Ba2FeO6Ti in #156 by r2SCAN+U => states at the Fermi level 0.17 per eV per atom
double perovskite CuIrLa2O6 in #2 by r2SCAN+U => states at the Fermi level 0.063 per eV per atom
Ag4Au4La3 in #71 by DFT (r2SCAN) => states at the Fermi level 0.52 per eV per atom
CTa2 in #162 by DFT (r2SCAN) => states at the Fermi level 0.32 per eV per atom
La2Au3Sb in Pmm2 by DFT (r2SCAN) => states at the Fermi level 0.45 per eV per atom
GaRhSn in #216 by DFT (r2SCAN) => states at the Fermi level 0.50 per eV per atom
ordered Ba3AsI1.5Cl0.5 in #12 by r2SCAN+rVV10 => states at the Fermi level 0.39 per eV per atom
In2MgPd4Y in #166 by DFT (r2SCAN) => states at the Fermi level 0.32 per eV per atom
AlTi3N2 in P63/mmc by DFT (r2SCAN) => states at the Fermi level 0.50 per eV per atom
GeNdSi in #74 by DFT (r2SCAN) => states at the Fermi level 0.35 per eV per atom
NbRuB in P-62m by DFT (r2SCAN) => states at the Fermi level 0.55 per eV per atom
Au2BiIn in #6 by DFT (r2SCAN) => states at the Fermi level 0.38 per eV per atom